Simulation summary

Compound	System	Method	Remark	Result
the reaction SiI2OC(CH3)(CHC(CH3)(O))* → acac* + SiI2* on Co/Si-terminated CoSi2(110)	acac: acetylacetonate	rev-vdW-DF2	not checked against measurements; an adsorbate has partly split	reaction energy for separately adsorbed reactants and products 0.04 eV
a-SiBCN containing 8 at.% H (Si28B24N54C8H10 cell)	reaction B-C + CH3OH → B-OCH3 + H-C of one molecule with one B-C bond, single representative site, B-C length 1.55 Å, attacked B coordination 2 N + 1 C, leaving C coordination 2 B + 2 Si, angles at C of 99, 111 and 118 deg to the bond	r2SCAN on r2SCAN+rVV10 geometries	the same calculation in r2SCAN+rVV10 missed its lab check on reaction energies; the glass is a bond-switching model; this glass's gap and easiest reactions may be those of defects	energy change on reaction, starting from the free gas and the gas-free glass (negative when favoured) 0.36 eV
Si0.5Ge0.5(100)-(2×1), with one Cl on each dimer atom	etch step (*Si)GeCl3 + H(g) → *Si• + GeHCl3(g) (H• breaking the last Ge-Si back bond, from the Ge side; once the site has reacted with 2 Cl2), at a site with one Ge that starts bonded to Cl at 2.18, Cl at 2.18, Cl at 2.20, Cl at 2.77 and Si at 2.53 Å, whose 2.53 Å bond breaks, 1.22 nm² cell	rev-vdW-DF2//r2SCAN+rVV10	not checked against measurements; includes the strain of a crowded layer; may include the relief of strain in an etched pit; one random arrangement of the alloy; other bonds change too	reaction energy from separated reactants to separated products -3.47 eV
elementary step CH3C(CH2)OH* + * → CH3C(CH)OH* + H* on Pt(111)	-	optB88-vdW//rev-vdW-DF2	not checked against measurements	reaction energy for separately adsorbed reactants and products 0.10 eV
otherwise H-covered Si(001)-2×1	reaction SbCl3(g) → SbCl2* + Cl* (dissociative adsorption) at neighbouring atoms of two dimers in one row (bare Si and bare Si), 2.36 nm² cell	r2SCAN+rVV10	not checked against measurements	reaction energy from separated reactants to product -2.98 eV
MgF2(110)	ligand transfer F* + SiBr4 → Br* + SiFBr3, which hands Br to a top Mg atom (originally bonded to 5 F), surface area of 1.58 nm² per cell	r2SCAN+rVV10	not checked against measurements; the ligand ends on another atom	reaction energy from the separated reactants to the separated products -0.16 eV; desorption energy of the gaseous reaction product 0.46 eV
non-crystalline HfSiO4	reaction Hf-O + H2S → Hf-SH + H-O of one molecule with one Hf-O bond, single site chosen for a low-energy product: bond length 1.97 Å, Hf under attack with 6 O neighbors, departing O with 2 Hf neighbors and a bond angle of 107°	PBE0-D3(BJ) on r2SCAN+rVV10 geometries	the same calculation in r2SCAN+rVV10 missed its lab check on reaction energies; a learned potential made the glass; other bonds change too; the search is unsure in glasses with a metal; the attacked bond doesn't fully break	energy change on reaction, starting from the free gas and the gas-free glass (negative when favoured) -1.23 eV
reaction of adsorbed Si2H6 with adsorbed F to give adsorbed SiH3SiH2 and adsorbed HF on Mo(110) pre-covered with 7.1 F atoms per nm²	in-plane cell area 1.12 nm²	r2SCAN+rVV10//rev-vdW-DF2	not checked against measurements; the layer rearranges into a higher form than its reference, and a lower one may exist; an adsorbate has partly split; an adsorbed state may be short-lived; it may split as it lands	reaction energy for separately adsorbed reactants and products 1.28 eV
reaction Si3H8* → SiH3SiHSiH3* + H* on Si-terminated MnP-type RhSi(011) (axes b < a < c) precovered with 4.4 PF3 per nm²	in-plane cell area 1.58 nm²	optB88-vdW//rev-vdW-DF2	not checked against measurements; it may split as it lands; an adsorbed state may be short-lived	reaction energy for separately adsorbed reactants and products 0.18 eV
otherwise clean GaAs(110)	reaction CH3* + H* → CH4(g) (recombinative desorption) at two bonded surface atoms (In-CH3 and As-H), 1.35 nm² cell	rev-vdW-DF2//r2SCAN+rVV10	not checked against measurements	reaction energy with products at infinite separation -0.50 eV; reaction energy with products still adsorbed -0.65 eV; energy cost of desorbing the gaseous product from the surface 0.14 eV
reaction H2* → 2 H* on Si-terminated C54-TiSi2(111) precovered with 17.6 H per nm²	in-plane cell area 1.36 nm²	RPBE//rev-vdW-DF2	not checked against measurements; the surface itself rearranges; the layer has a lower arrangement that the search missed; the search may have missed a lower arrangement of the layer; may include a further rebuilding of the surface	reaction energy for separately adsorbed reactants and products -0.15 eV
otherwise H-passivated Ge(001)-2×1 surface	reaction Cl* + H* → HCl(g) (recombinative desorption) at neighbouring atoms of two dimers in one row (Ge-Cl and Sn-H), A = 2.56 nm² per surface cell	r2SCAN+rVV10	not checked against measurements	reaction energy with products at infinite separation 1.94 eV
H transfer to the surface (SiHCl3* → SiCl3* + H*) on the Si-terminated Mo3Si(110) slab with a preadsorbed F layer of 14.8 atoms nm⁻²	in-plane cell area 1.35 nm²	optB88-vdW//rev-vdW-DF2	not checked against measurements; the surface itself rearranges; the layer rearranges into a lower form than its reference; the layer rearranges into a higher form than its reference, and a lower one may exist; the layer has a lower arrangement that the search missed; may include a further rebuilding of the surface	reaction energy for separately adsorbed reactants and products 0.06 eV
reaction Mo((CH3)3CN)(N(CH3)2)2* → Mo((CH3)3CN)(N(CH3)2)* + N(CH3)2* on Mo/Si-terminated tetragonal MoSi2(110)	-	r2SCAN+rVV10//rev-vdW-DF2	this method puts whole depositions too far uphill	reaction energy for separately adsorbed reactants and products 0.09 eV
the reaction Si2H6* → SiH3SiH2* + H* on Rh(211) precovered with 5.6 Cl per nm²	1.07 nm² cell	rev-vdW-DF2	not checked against measurements; an adsorbed state may be short-lived; only a state on top of the layer, and a chemisorbed one may have been missed; it may split as it lands; a bond is so stretched that an adsorbate may be little more than its pieces	reaction energy for separately adsorbed reactants and products -2.03 eV
surface reaction C2H5* + O* ⟶ C2H4* + OH* on the Ir(100) slab	-	RPBE//rev-vdW-DF2	not checked against measurements	reaction energy for separately adsorbed reactants and products -0.48 eV
Me-amd loss from adsorbed Al(Me-amd)(C2H5)2, giving Al(C2H5)2* + Me-amd*, on Al/Ru-terminated RuAl(110)	Me-amd: N,N'-dimethylacetamidinate	r2SCAN+rVV10//rev-vdW-DF2	this method puts whole depositions too far uphill; the slab's lower magnetic state isn't used	reaction energy for separately adsorbed reactants and products 0.08 eV
non-crystalline Ta2O5	reaction Ta-O + H2S → Ta-SH + H-O of one molecule with one Ta-O bond, one typical bond, r = 2.02 Å, θ(Ta–O–Ta) = 167°, nearest neighbors of attacked Ta: 6 O, of leaving O: 2 Ta	PBE0-D3(BJ) on r2SCAN+rVV10 geometries	the same calculation in r2SCAN+rVV10 missed its lab check on reaction energies; a learned potential made the glass; other bonds change too; the search is unsure in glasses with a metal; the attacked bond doesn't fully break	energy change on reaction, starting from the free gas and the gas-free glass (negative when favoured) 0.87 eV
amorphous Si3N4 with 4.3 NH2 and 4.3 NH per nm²	etch step (*N)2SiF2 + HF(g) + HF(g) → (*N)SiF3 + *NH + HF(g) (HF breaking the Si-N back bond, with a second HF as the proton's relay; once the site has reacted with 1 HF), at the Si that starts bonded to F at 1.59, F at 1.60, N at 1.71 and N at 1.73 Å, whose 1.71 Å bond breaks, 1.16 nm² cell	r2SCAN+rVV10	not checked against measurements; its edge-sharing tetrahedra may be unusually reactive; one patch of a glass that a learned potential made; one site of one small amorphous model; the surface is metastable, as it has a lower form	reaction energy from separated reactants to separated products -1.07 eV; ΔE (separated reactants → adsorbed products) -1.59 eV
non-crystalline Zn2SiO4	reaction Si-O + H2 → Si-H + H-O of one molecule with one Si-O bond, on average for 3 bonds taken as representative	rev-vdW-DF2 on r2SCAN+rVV10 geometries	the same calculation in r2SCAN+rVV10 missed its lab check on reaction energies; a learned potential made the glass; the search is unsure in glasses with a metal; reducing the cations instead may be far more favourable; many such bonds gave no path; at some sites the attacked bond doesn't fully break	energy change on reaction, starting from the free gas and the gas-free glass (negative when favoured) 1.17 eV
a-Si:H with 10 at.% H (H12Si108 model)	reaction Si-H + CH3OH → Si-OCH3 + H2 of one molecule with one Si-H bond, minimum from a search over such bonds	PBE0-D3(BJ) on r2SCAN+rVV10 geometries	the same calculation in r2SCAN+rVV10 missed its lab check on reaction energies; a learned potential made the glass; some cells of the glass have a lower form	overall reaction energy from the separated molecule and glass to the reacted glass and gaseous by-product (negative if exothermic) -0.70 eV
hydroxylated α-cristobalite SiO2(101) (single silanols, 4.9 OH/nm²)	reaction O-H* + O-Sn(NMe2)3* → (O)2Sn(NMe2)2* + HNMe2 (later ligand exchange; following O-H* + Sn(NMe2)4 → O-Sn(NMe2)3* + HNMe2; the grafted Sn is bonded to one O of the surface), in-plane supercell area of 1.63 nm²	HSE06-D3(BJ)//r2SCAN+rVV10 with a ωB97M-V cluster correction	not checked against measurements	reaction energy ΔE with the products at infinite separation -0.07 eV; ΔE_rxn to the adsorbed products, prior to product desorption -0.27 eV; ΔE for desorption of the volatile product 0.21 eV
non-crystalline Ga2O3	reaction Ga-O + H2 → Ga-H + H-O of one molecule with one Ga-O bond, representative scissile bond of 1.84 Å, attacked Ga center 5-fold coordinated by O, departing O 3-fold by Ga, angled 99° and 129° from that bond	PBE0-D3(BJ) on r2SCAN+rVV10 geometries	the same calculation in r2SCAN+rVV10 missed its lab check on reaction energies; a learned potential made the glass; the search is unsure in glasses with a metal; reducing the cations instead may be far more favourable; the attacked bond doesn't fully break	energy change on reaction, starting from the free gas and the gas-free glass (negative when favoured) 0.91 eV
Ge(111) surface with each topmost Ge atom bonded to one H atom	etch step (*Ge)GeHCl2 → *GeCl + GeHCl(g) (GeHCl leaving), simulation cell of 1.25 nm²	r2SCAN+rVV10	not checked against measurements	ΔE_rxn to the adsorbed (pre-desorption) products 1.20 eV
bare wurtzite ZnO(10-10)	reaction AlMe2* → AlMe* + Me* (further dissociation; following AlMe3 → AlMe2* + Me*; the grafted Al is bonded to two O and one Zn of the surface), 1.34 nm² cell	ωB97M-V//r2SCAN+rVV10	not checked against measurements	reaction energy (negative = exothermic) -0.01 eV
reaction HfCp2Cl* → HfCp2* + Cl* on Si-terminated HfSi(210) (axes b < c < a)	-	RPBE//rev-vdW-DF2	this method puts whole depositions too far uphill	reaction energy for separately adsorbed reactants and products 0.47 eV
the reaction H2O* → OH* + H* on Ru(0001) precovered with 1.9 (Cp) per nm²	1.59 nm² cell	rev-vdW-DF2	not checked against measurements	reaction energy for separately adsorbed reactants and products -0.54 eV
amorphous Si2N2O with 1.7 NH2, 3.4 OH and 3.4 NH per nm²	etch step (*NH)2(*O)Si(OH) + HCl(g) → (*NH)2(*O)SiCl + H2O(g) (HCl replacing OH), at the Si that starts bonded to O at 1.62, O at 1.66, N at 1.70 and N at 1.73 Å, whose 1.62 Å bond breaks, 1.18 nm² cell	rev-vdW-DF2//r2SCAN+rVV10	not checked against measurements; its edge-sharing tetrahedra may be unusually reactive; one patch of a glass that a learned potential made; one site of one small amorphous model; the surface is metastable, as it has a lower form	reaction energy from separated reactants to separated products 0.19 eV; ΔE (separated reactants → adsorbed products) -0.22 eV; energy required to desorb the volatile reaction product 0.41 eV
the reaction CH3CHCH2* → CH2CHCH2* + H* on Al-terminated Ni2Al3(10-11)	-	r2SCAN+rVV10//rev-vdW-DF2	not checked against measurements	reaction energy for separately adsorbed reactants and products -0.07 eV
amorphous silicon oxycarbide with 9% C and no H (modelled as Si42C10O64)	reaction Si-C + CH3OH → Si-OCH3 + H-C of one molecule with one Si-C bond, at one 1.97 Å bond picked for a low product, with the attacked Si bonded to 3 O and 1 C, and the leaving C to 4 Si at angles of 100°, 110° and 111° to the bond	PBE0-D3(BJ) on r2SCAN+rVV10 geometries	the same calculation in r2SCAN+rVV10 missed its lab check on reaction energies; the glass is a bond-switching model	energy change on reaction, starting from the free gas and the gas-free glass (negative when favoured) -2.67 eV
amorphous SiOₓ with x = 1.75 (modelled as Si40O70)	reaction Si-Si + HBr → Si-Br + H-Si of one molecule with one Si-Si bond, mean over 3 typical bonds	rev-vdW-DF2 on r2SCAN+rVV10 geometries	the same calculation in r2SCAN+rVV10 missed its lab check on reaction energies; the glass is a bond-switching model; many such bonds gave no path	energy change on reaction, starting from the free gas and the gas-free glass (negative when favoured) 1.33 eV
adsorbate-free AlSb(110)	reaction Ga(CH3)3(g) → Ga(CH3)2* + CH3* (dissociative adsorption; Ga(CH3)2 goes to the Sb atom and CH3 to the Al atom) at two bonded surface atoms (bare Al and bare Sb), A = 1.61 nm² per surface cell	r2SCAN+rVV10	not checked against measurements	reaction energy from separated reactants to product -1.52 eV